We ran PBEsol (partly with r2SCAN force constants) + T-matrix on the Cu interstitial in zinc-blende silicon carbide (defect charge of +1) (remark: not checked against measurements; the defect's scattering is probably a little low; a charged defect's resonance can depend on the cell's size) and found that its f$_{res}$,min from the phonon scattering phase shifts, sharp or broad resonance is 4.8 THz.
We ran DFT-HSE06 on the Y-La pair (Y$_{\mathrm{Hf}}$–La$_{\mathrm{Hf}}$) in monoclinic hafnia (charge -1, spin 1/2, about C1 symmetry, nucleus: O with 3 Hf at 2.13 to 2.21 Å and 1 La at 2.43 Å, 4.44 Å from the atom with the most spin) (remark: this charge is never the stable one) and found that its oxygen-17 hyperfine interaction tensor eigenvalue closest to zero is -1.20 MHz, its intermediate-magnitude principal value of the ¹⁷O hyperfine tensor is -1.25 MHz, its largest-magnitude principal value of the ¹⁷O hyperfine tensor is -7.63 MHz and its core spin-polarisation contribution to A$_{iso}$(¹⁷O) is 1.72 MHz.
When CH$_{3}$C(CH$_{2}$)NC(CH$_{3}$)NCH(CH$_{2}$)CH$_{2}$ adsorbate on NiAl(100), Al-terminated is calculated with RPBE//rev-vdW-DF2 (remark: the same calculation in rev-vdW-DF2 missed its lab check), the E$_{f}$ [CH$_{4}$(g)/NH$_{3}$(g)/H$_{2}$(g) reference] is 7.91 eV.
When the ligand transfer F* + BBr3 → Br* + BFBr2, which hands Br to a top Al atom (originally bonded to 6 F) on α-AlF$_{3}$(01-12), six-coordinated site (1.92 nm² surface cell) is calculated with RPBE//r2SCAN+rVV10 (remark: r2SCAN+rVV10 missed its lab check on barriers), the activation energy from the adsorbed state is 0.40 eV, the relative energy of the transition state, with the separated reactants as zero is 0.63 eV and the energy barrier of the back reaction from the adsorbed products is 0.65 eV.
We ran RPBE on rescaled r2SCAN geometries on Cl bound to the V vacancy in vanadium nitride (P-6m2) (6 N and 3 V around the Cl atom, energy to form the vacancy counted, Cl$_{2}$ gas as the Cl source, removed V placed in a pure V reservoir) (remark: not checked against measurements) and found that its dissolution energy neglecting zero-point vibrations is 9.12 eV and its solution energy with zero-point vibrational energy (ZPVE) evaluated at the r2SCAN level is 9.15 eV.
When Re diffusion via vacancies in hafnium (P6$_{3}$/mmc) (substitutional on the Hf site, paired with V_Hf) is calculated with optB86b-vdW on r2SCAN geometries (remark: the same calculation in r2SCAN missed its lab check on differences between solutes), the Q with thermal equilibrium vacancies is 3.06 eV and the diffusion activation energy at constant vacancy concentration is 0.74 eV.
We ran LAK on r2SCAN geometries on an O atom (bonded to 3 In and 1 Ga; to 2 In, 1 Ga and 1 Zn without the defect; 2.17 Å from the defect) at an O vacancy holding one H (charge -1; as H on metal; the missing O was bonded to 2 In and 1 Ga; nearest metals Ga at 2.0 Å, In at 2.4 Å, In at 2.4 Å, Zn at 3.1 Å and Ga at 3.1 Å) in non-crystalline In–Ga–Zn oxide with [In]:[Ga]:[Zn] = 2:1:3 (remark: such values missed their lab check; a learned potential made the glass; it may ionize in a larger cell; metals trap two of the electrons, and in HSE06 such forms are almost never as stable as charge +1; includes a lasting rearrangement of the glass) and found that its C_Q(¹⁷O) is -2.17 MHz.
We ran RPBE + defect scattering theory on the vacancy-N pair (V$_{\mathrm{Al}}$–N$_{\mathrm{i}}$) in ZrAl (Cmcm) (in a hole beside the vacant site) (remark: not checked against measurements) and found that its average residual resistivity per at.% over crystal directions, dilute limit is 33.1 μΩ cm per at.%.
We ran r2SCAN on r2SCAN+rVV10 geometries on a surface Si atom (bonded to 3 Si, and to F of the adsorbate; 0.3 Å above the adsorbate-free surface's top heavy atom) beside reacted HF (split into F (on Si) and H (on Si)) on bare Si(111), with adatoms and rest atoms (2×2) (coverage 0.65 per nm²) (remark: the real surface's full reconstruction is left out; other products may be lower) and found that its Bader charge on Si in the ground state is 0.91 e and its Q$_{Bader}$ of Si (final state, incl. core-hole charge) is 0.26 e.
We ran DFT-r2SCAN on interstitial O near the interfaces of the HfO$_{2}$/SiO$_{2}$/Si(110) structure (3.5 Å into the amorphous HfO2 from interface 3, the second interface of SiO2 with HfO2, bonded to 1 Hf + 1 Si at charge 0, bonded to 2 Hf + 1 Si at charge -2, Fermi level at the VBM of Si, against O2 molecules) (remark: one site in one model; its depth differs with its charge; not checked against measurements) and found that its ΔH$_{f}$ (q = -2) is -0.33 eV.
When an O atom (bonded to 3 Ga and 1 Zn; 2.79 Å from the defect) at an O vacancy holding one H (charge +1; as H on metal; the missing O was bonded to 3 Ga and 1 Zn; nearest metals Ga at 1.7 Å, Ga at 2.1 Å, Ga at 2.3 Å, Zn at 2.8 Å and Ga at 3.5 Å) in amorphous Ga-Zn oxide (Ga:Zn = 5:1) is calculated with DFT-r2SCAN (remark: not checked against measurements; a learned potential made the glass; without the cell's charged background, about 0.2 eV higher per unit of positive charge; with the core hole its sign may differ), the O 1s binding energy shift in the initial-state approximation, relative to the O mean in the pristine film is 0.40 eV and the initial-state O 1s core-level shift (CLS) from the same atom's binding energy in the pristine structure is 0.33 eV.
We ran DFT-HSE06 on Ca on Ga's site next to a vacancy of Ga in β-Ga2O3 (C2/m) (on the Ga site with 4 O neighbours at a mean 1.84 Å and the Ga site with 4 O neighbours at a mean 1.84 Å, net spin 4 μB at charge +2 and 3 μB at charge +1, in a metastable form at charge +1) (remark: it has rearranged away from the named sites; one charge is never the lowest (negative U); the same atoms are lower as another defect; the spin is unsure; such values missed their lab check) and found that its effective phonon energy ħΩ in charge state +2, along the +2/+1 configuration coordinate is 34 meV, its structural relaxation energy of the q = +1 state from the atomic positions of the q = +2 state is 1.27 eV, its Huang-Rhys parameter for charge state +1, from the relaxed geometry of charge state +2 is 29 and its effective phonon energy ħΩ in charge state +1, along the +2/+1 configuration coordinate is 38 meV.
We ran r2SCAN+rVV10//rev-vdW-DF2 on SiH$_{3}$Cl* → SiH$_{2}$Cl* + H* on F-precovered, Si-terminated tetragonal WSi$_{2}$(112) (16.9 F/nm²) (surface cell area 1.24 nm²) (remark: the same calculation in rev-vdW-DF2 missed its lab check on clean surfaces' barriers; the layer has a lower arrangement that the search missed; the barrier may be too high, as the path starts above the reactants' lowest state; the surface itself rearranges; the layer rearranges into a higher form than its reference, and a lower one may exist; may include a further rebuilding of the surface) and found that its transition-state level on the energy profile, with the gas-phase reactant as zero is 2.13 eV.
When an O atom (neighbours Ga at 1.80 Å (which has 4 O), Ga at 1.90 Å (5 O), In at 2.18 Å (6 O)) in a-InGaO (In:Ga = 1:5) (defect-free, melt-quenched sample 4, broadened by 1 eV, energy scale aligned to the experimental peak of ZnO) is calculated with r2SCAN with a full core hole (remark: not checked against measurements; a learned potential made the glass), the X-ray absorption cross-section σ at O K-edge peak 1 of 2 is 1.34 Mb and the absolute height of the 2nd of 2 peaks in the oxygen K-edge absorption spectrum is 0.55 Mb.
When the vacancy-Mn pair (V$_{\mathrm{N}}$–Mn$_{\mathrm{Ga}}$) in wurtzite gallium nitride (P6$_{3}$mc) (charge +2, spin 3/2, about Cs symmetry, nucleus: N with 1 Mn at 1.91 Å and 3 Ga at 1.98 to 1.99 Å, 1.91 Å from the atom with the most spin) is calculated with r2SCAN on HSE06 geometries (remark: may be spin-contaminated; in a test radical the isotropic part was over 25% off the all-electron value), the a$_{iso}$(¹⁴N) is -3.29 MHz and the ¹⁴N dipolar HFCC A$_{dip}$ (A∥ = A$_{iso}$ + 2A_dip) is -1.97 MHz.
We ran transition-state theory with Eckart tunneling on r2SCAN-D4//ωB97X-D3(BJ) on the gas-phase reaction GeH$_{4}$ + CH$_{3}$CH(CH$_{3}$)OH → GeH$_{3}$OCH(CH$_{3}$)$_{2}$ + H$_{2}$ (remark: the same calculation in ωB97M-V missed its lab check on rates) and found that its common logarithm of the high-pressure limiting rate coefficient in cm³ molecule⁻¹ s⁻¹ at 100 °C is -35.7, its common logarithm of the high-pressure limiting rate coefficient in cm³ molecule⁻¹ s⁻¹ at 200 °C is -31.1, its common logarithm of the high-pressure limiting rate coefficient in cm³ molecule⁻¹ s⁻¹ at 300 °C is -28.0 and its common logarithm of the high-pressure limiting rate coefficient in cm³ molecule⁻¹ s⁻¹ at 400 °C is -25.8.
We ran LDA on r2SCAN+rVV10 geometries on an MFM capacitor at 0 V (ferroelectric: Pca21 HfO$_{2}$ (001), both electrodes: Si-terminated WSi$_{2}$ (001)) (8 cation planes thick, tetragonal WSi2 strained to fit the film, abrupt single-domain model, polarization counted from cubic fluorite) (remark: not checked against measurements) and found that its out-of-plane electric field in the film (negative when opposite to the polarization) is 5.2 MV/cm.
When Cr incorporated on the Sn sublattice in cassiterite (tin dioxide) (most stable geometry for each charge state) is calculated with DFT-HSE06 (remark: the supercell may bias an open shell's anisotropy; not checked against measurements), the defect level E(0/-1) − E$_{v}$, hydrostatic strain with ΔV/V₀ = -1.5% is 1.774 eV, the defect level E(0/-1) − E$_{v}$, hydrostatic strain with ΔV/V₀ = +1.5% is 1.599 eV, the CTL (0/-1) referenced to the valence band edge, -2% in-plane biaxial strain on (001) is 1.855 eV, the CTL (0/-1) referenced to the valence band edge, +2% in-plane biaxial strain on (001) is 1.546 eV, the (0/-1) charge transition level above the VBM at -1% strain under uniaxial stress along [100] is 1.703 eV and the (0/-1) charge transition level above the VBM at +1% strain under uniaxial stress along [100] is 1.671 eV.
When Al- and Nb-codoped o-HfO$_{2}$ (Pca2₁), Al at 6.25% and Nb at 6.25% of the cation sublattice (ε$_{xx}$ = ε$_{yy}$ = 0% referred to the polar phase's (001) plane, this phase's own lowest-energy orientation, one SQS realization, Hf$_{28}$Al$_{2}$Nb$_{2}$O$_{64}$) is calculated with r2SCAN+rVV10 (remark: not checked against measurements), the total energy relative to the ferroelectric orthorhombic (Pca2_1) film is 0.0 meV per formula unit.
We ran r2SCAN+rVV10//rev-vdW-DF2 on the reaction Sc(N(CH3)2)2* → Sc(N(CH3)2)* + N(CH3)2* on Sc/Si-terminated ScSi(010) (axes c < a < b) (remark: the same calculation in rev-vdW-DF2 missed its lab check; the saddle has no imaginary mode on a rigid slab) and found that its activation energy (E$_{a}$) relative to the adsorbed reactant state is 1.23 eV.
When Al$_{0.75}$Sc$_{0.25}$N, layered hexagonal, buckling suppressed by constraint, cation-site dopants Mg (4.17%) and Zr (4.17%) (0 GPa, Al$_{32}$Sc$_{12}$Zr$_{2}$Mg$_{2}$N$_{48}$ quasirandom supercell, single configuration) is calculated with r2SCAN+rVV10, the volume per cation site is 21.80 Å3 and the ratio of lattice constants c/a is 1.252.
When the gas-phase ligand exchange Ir(acac)3 + BH3 → IrH(acac)2 + BH2OC(CH3)(CHC(CH3)(O)) (acac: acetylacetonate) is calculated with PW6B95-D3(BJ)//ωB97X-D3(BJ) (remark: not checked against measurements), the H(TS) − ΣH(isolated starting reactants) at 298 K for step 2 of 2 on the singlet path is -43.5 kJ/mol.
We ran r2SCAN+rVV10//rev-vdW-DF2 on the reaction HCOOH* → HCO* + OH* on Ru(10-15) precovered with 1.2 chd per nm² (1.69 nm² cell, chd: 1,3-cyclohexadiene) (remark: the same calculation in rev-vdW-DF2 missed its lab check on clean surfaces' barriers; the clean surface's cell may differ in width) and found that its transition-state destabilization relative to the clean surface, both energies referenced to the gas (positive = less stable) is 0.23 eV.
When the P-4m2 phase of GaAlAs$_{2}$ with sulfur substituted for 1.56% of its arsenic atoms (3.4×10²⁰ dopants per cm³) (non-SOC calculation, ordered alloy host at its undoped r2SCAN lattice constants, periodic neutral impurity array) is calculated with LAK on r2SCAN geometries (remark: not checked against measurements), the number of conduction-band electrons per donor is 1.